Simulation summary

second transition state in the aqueous oxidation of the Ge-Si bond of GeH2(OH)-SiH3 (a cluster model of SiGe) by H2O2 with F⁻, 3 further explicit waters, etchant at 1 mol/L, its parts already together, multistep oxidation; at this point: Ge-O forms, Ge-Si breaks and O-O breaks | B3LYP-D4/C-PCM | Ge–Si distance to the leaving group 2.596 angstrom | abs(ν_imag) 352 cm-1 | forming Ge–O bond distance 2.651 angstrom | entering group–reaction centre–leaving group angle 39 °